Simulation summary

Within LC-ωPBE-D3(BJ)/SMD//B3LYP-D4, the aqueous cleavage of the Si-N bond of Si(NHSiH3)(NH2)2-NH2 (a cluster model of silicon nitride) by water (helped by H3PO4) (3 further explicit waters, etchant at 1 mol/L, associative path) (remark: this method missed its lab check; the change with temperature is unreliable; ωB97M-V's Si-N barriers are far below those from measured etch rates) is found to have a log10 of the Eyring rate per bond in s⁻¹ (80 °C, 1 mol/L of etchant) of 8.0 and a log10 of the Eyring rate per bond in s⁻¹ (160 °C, 1 mol/L of etchant) of 8.8.
a neutral Fe atom interacting with a neutral Tc atom in vacuum (interaction energy as a fraction of the bare internuclear repulsion, lowest state identified) was studied in scalar-relativistic r²SCAN (remark: not checked against measurements; r2SCAN's free Tc atom has a configuration that isn't the lowest in CCSD(T)), where its screening function (1.5 Å apart) equals 0.000354, its screening function (1.6 Å apart) equals 0.000122, its screening function (1.8 Å apart) equals -8.25e-05 and its screening function (2 Å apart) equals -0.000207.
Within PBEsol + Landauer transport, the Σ17 (530)[001] symmetric tilt grain boundary in CsCl-type RhAl (remark: the same calculation in r2SCAN missed its lab check on pure metals' clean boundaries) is found to have a specific resistance of 3.21 fΩ m², a mean electron reflection probability of 58.6 % and a Landauer conductance per area of 0.1822 ×10¹⁵ S/m².
thermal ALD of IrAl on Al/Ir-terminated IrAl(110) from IrCp(CO)2, then Al(N(CH3)2)3, then H2 (doses: 10 Pa for 2 s then 100 Pa for 10 s then 100 Pa for 10 s, with 5 s purges) was studied in a mean-field microkinetic model on optB88-vdW//rev-vdW-DF2 (worse than guessing on published processes) (remark: this model missed its lab check; the model has no sink for the precursor's carbon, so any that stays limits growth; self-limited growth, off the film's composition), where its net Al growth per cycle (300 °C) equals 1.8 atoms/nm² and its net Ir growth per cycle (300 °C) equals 2.8 atoms/nm².
Within PBEsol ΔSCF on r²SCAN+rVV10 geometries, a C atom (bonded to 3 C; C-C 1.35 to 1.51 Å; one of 2 alike) of gaseous pentamethylcyclopentadiene (C5Me5H) (free molecule) is found to have a core-level C 1s binding energy (from the vacuum level, calibrated to one measured line) of 289.39 eV and a core-level C 1s binding-energy shift (relative to C bonded to 4 H in gaseous CH4) of -1.45 eV.
Within PBEsol ΔSCF on r²SCAN+rVV10 geometries, a C atom (bonded to 2 C and F, and to Si of the surface) of intact adsorbed hexafluorobutadiene on bare C54-TiSi2(001) (coverage 0.64 per nm²) (remark: not checked against measurements; the thin slab distorts; the surface is metastable, as it has a lower form; at best metastable, as a reacted form is lower) is found to have a core-level C 1s binding-energy shift (relative to C bonded to 2 C and F in gaseous C4F6, after adding the adsorbate-free surface's work function) of -4.17 eV.
A surface W atom (bonded to 10 W, and to Br and Hf of the adsorbate; level with the adsorbate-free surface's top heavy atom; one of 4 alike) beside reacted HfBr4 (split into Br2Hf (on W) and 2 × Br (on W)) on bare (110)-oriented tungsten surface (adsorbed at a surface density of 0.88 × 10¹⁴ per cm²) was studied in r²SCAN on r²SCAN+rVV10 geometries (remark: other products may be lower), where its Bader charge of W (ground state) equals -0.07 e, its Bader charge of W (with the core hole, counting its charge) equals -0.67 e and its range of the initial-state W 4f7/2 shifts over the like atoms (highest less lowest) equals 0.34 eV.
Within HSE, a Cr(i) center in alpha-antimony(III) telluride (remark: a lower state may be missing; a charge may not be stable; a further charge may be stable; this method missed its lab check) is found to have a highest stable charge of 2 e.
Within rev-vdW-DF2, CHCHCHCHCH adsorbed on Rh(111) precovered with 9.9 O per nm² (1.01 nm² cell) (remark: this method missed its lab check on clean surfaces; the layer rearranges into a higher form than its reference, and a lower one may exist; the search may have missed a lower arrangement of the layer) is found to have a formation energy (against CH4(g) and H2(g)) of 6.41 eV and a change in adsorption energy from the clean surface (positive if weaker) of 2.44 eV.
Within a collision-limit estimate on PBE0-D3(BJ), the gas-phase reaction VBr2 → VBr + Br (remark: not checked against measurements) is found to have a log10 of an upper bound on the high-pressure rate constant in s⁻¹ (200 °C) of -26.4, a log10 of an upper bound on the high-pressure rate constant in s⁻¹ (300 °C) of -18.9 and a log10 of an upper bound on the high-pressure rate constant in s⁻¹ (400 °C) of -13.6.
Within r²SCAN, wurtzite Al0.75Sc0.25N alloyed with La at 16.7% of the cation sites ((0001) growth plane, -2% biaxial strain, one quasi-random Al28Sc12La8N48 simulation cell, free of domain walls) (remark: the same calculation in r2SCAN+rVV10 missed its lab check) is found to have a piezoelectric constant d33,f of a clamped film (along its normal) of 5.71 pm/V.
Within B3LYP-D4/C-PCM, the first intermediate in the aqueous cleavage of the Si-Si bond of SiH2(OH)-SiH2PH2 (a cluster model of phosphorus-doped silicon) by OH⁻ (3 further explicit waters, etchant at 1 mol/L, associative path; at this point: adduct) is found to have a Si-Si distance (bond to the leaving group) of 2.374 Å.
Within r²SCAN on r²SCAN+rVV10 geometries, one H2 molecule in amorphous Si36F8O68 representing fluorosilicate glass (SiOF) with 7 at.% F (energetically preferred site in one glass model, centered 2.77 Å from the nearest atom of the unperturbed network, closest approach H–F at 2.61 Å) (remark: not checked against measurements; the glass is a bond-switching model) is found to have a solution energy (from the free gas, negative if bound) of -0.03 eV.
A Zn atom (bonded to 4 O; 3.48 Å from the defect) at an O vacancy holding one H (charge +1; as H on metal; the missing O was bonded to 1 In and 3 Zn; nearest metals In at 2.0 Å, Zn at 2.1 Å, Zn at 2.2 Å, Zn at 2.7 Å and Zn at 3.2 Å) in amorphous 3:1:1 indium-gallium-zinc oxide was studied in HSE06 on r²SCAN geometries (remark: such values missed their lab check; a learned potential made the glass), where its quadrupole coupling C_Q of ⁶⁷Zn equals 42.3 MHz.
the reaction H2O* + O* → 2 OH* on Al-terminated Al3Ta(110) was studied in rev-vdW-DF2, where its O-H distance in the transition state (breaking bond) equals 1.32 Å, its H-O distance in the transition state (forming bond) equals 1.18 Å, its magnitude of the transition state's imaginary frequency (rigid slab) equals 742 cm-1, its net Bader charge on the adsorbate in the transition state equals -1.76 e and its zero-point correction to the forward barrier equals -0.12 eV.
Within r²SCAN+rVV10, (cyclopentadienyl)tris(dimethylamido)hafnium adsorbed on a full inhibitor layer of trimethoxy(propyl)silane (bound by Si(nPr)(OMe)3 + H* → SiC5H13O2* + CH4O; 2.5 per nm²), less one molecule per cell, on amorphous HfO2 with 6.7 OH/nm² (1.19 nm² of surface per supercell) (remark: one patch of a glass that a learned potential made) is found to have a shortest distance from the molecule's C to an inhibitor's H of 2.66 Å, a height of the precursor's Hf above the undisturbed layer's top heavy atom of 0.8 Å and a net Bader charge of the adsorbed molecule of 0.02 e.
Within LAK on r²SCAN geometries, InGaZnO4:Sb (R3m, 11.1% substitution on the Ga site, [Sb] = 1.4×10²¹ cm⁻³) (Ga/Zn layer-ordered crystal, periodic neutral dopants, pristine r2SCAN cell, no SOC) (remark: not checked against measurements) is found to have a mean energy of the Sb p level in the conduction band (above the valence band edge) of 4.84 eV, a bottom of the Sb p level in the conduction band (above the valence band edge) of 4.59 eV, a top of the Sb p level in the conduction band (above the valence band edge) of 5.41 eV, a filling of the Sb p level in the conduction band of 0.0 % and a share on Sb of the Sb p level in the conduction band of 34 %.
Ru(EtCp)2 adsorbed on β-Si3N4(0001) with 6.0 F and 6.0 NH per nm² (adsorbed without dissociation, 0.67/nm²) was studied in r²SCAN+rVV10, where its deformation energy of the surface equals 0.01 eV, its deformation energy of the adsorbate equals 0.02 eV, its interaction energy of the deformed adsorbate and surface equals -0.76 eV and its nonlocal dispersion term of the adsorption energy equals -0.58 eV.
Within RPBE//rev-vdW-DF2, the dissociation of adsorbed SiBr2CH3 into adsorbed CH3 and SiBr2 on the Si-terminated Mo3Si(110) surface (remark: not checked against measurements) is found to have a reaction energy (each species adsorbed separately) of 0.23 eV.
Within HSE06 + Boltzmann transport with a constant mean free path, Ca2Cu6P5 in I4/mmm (r2SCAN-relaxed structure) (remark: the same calculation in r2SCAN missed its lab check) is found to have an ordinary weak-field Hall coefficient at 295 K (negative if electron-like) (field along a) of 17.2 ×10⁻¹⁰ m³/C, an ordinary weak-field Hall coefficient at 295 K (negative if electron-like) (field along c) of 7.95 ×10⁻¹⁰ m³/C and an ordinary weak-field Hall coefficient at 295 K (negative if electron-like) (averaged over directions) of 14.1 ×10⁻¹⁰ m³/C.
Hf0.5Zr0.5O2 (polar orthorhombic, No. 29) doped with Nb on 12.5% of cation sites and N on 6.25% of anion sites (no applied stress, one quasirandom Hf14Zr14Nb4O60N4 supercell, single-domain homogeneous reversal by way of the T phase (P4_2/nmc)) was studied in GGA-PBEsol (remark: the same calculation in r2SCAN+rVV10 missed its lab check; the tetragonal structure is distorted; real films switch at far lower fields), where its intrinsic coercive field from the path's steepest slope (forward) equals 12.6 MV/cm and its intrinsic coercive field from the path's steepest slope (backward) equals 14.4 MV/cm.
A Se(Si) center in silicon (charge +1, spin 1/2, about Td symmetry, nucleus: Si with 4 Si at 2.36 Å, 4.5 Å from the atom with the most spin, mean of 6 alike) was studied in r²SCAN on HSE06 geometries, where its net spin on the atom (in its Voronoi cell) equals 0.000 electrons.
the reaction TaI5(g) + 9/2 SiH3N(CH3)2(g) → TaSi2(s) + 9/2 CH3NCH2(g) + 5/2 SiI2(g) + 9 H2(g) was studied in optB88-vdW//rev-vdW-DF2 (remark: this method missed its lab check, putting depositions too far uphill), where its electronic reaction energy equals 8.63 eV, its reaction free energy with each gas at 1 bar (200 °C) equals 0.98 eV, its reaction free energy with each gas at 1 bar (300 °C) equals -0.37 eV and its reaction free energy with each gas at 1 bar (400 °C) equals -1.74 eV.
Na3Cu4S4 in Pbam (structure optimized with r2SCAN, axes chosen so that b > a > c) was studied in r²SCAN, where its product ρλ of resistivity and mean free path (constant mean free path, along a) equals 1020 ×10⁻¹⁶ Ω m², its product ρλ of resistivity and mean free path (constant mean free path, along b) equals 1090 ×10⁻¹⁶ Ω m², its product ρλ of resistivity and mean free path (constant mean free path, along c) equals 14.3 ×10⁻¹⁶ Ω m² and its product ρλ of resistivity and mean free path (constant mean free path, from the conductivity's mean over directions) equals 41.8 ×10⁻¹⁶ Ω m².